According to DFT-r2SCAN, interstitial P diffusion in TaSi2 (space group P6222, No. 180) (on the way P takes a site of Si and pushes that atom out, at the highest saddle for diffusion in three dimensions, P next to 4 Si and 3 Ta, host Si displaced off the lattice sites) has a shortest phosphorus-silicon distance of 2.17 angstrom, a shortest phosphorus-tantalum distance of 2.49 angstrom and a distance from P to the nearest ideal Si lattice site (vacant) of 1.43 angstrom.